Calculated properties

SiCl₃N(CH₃)₂_ad → N(CH₃)₂_ad + SiCl₃_ad on NiSi(010) (Ni/Si-term., b < a < c) / optB88-vdW//rev-vdW-DF2 (remark: the same calculation in rev-vdW-DF2 missed its lab check; a lower path, on which other bonds change too, may exist; only an estimate, as no saddle converged) / activation barrier from the adsorbed reactant: 0.38 eV / energy of the transition state relative to the gas-phase reactant: -0.43 eV
dissociation of adsorbed CHCCHC into 2 adsorbed CHC on Ir(100) / r²SCAN+rVV10//rev-vdW-DF2 (remark: the same calculation in rev-vdW-DF2 missed its lab check) / activation barrier from the adsorbed reactant: 1.38 eV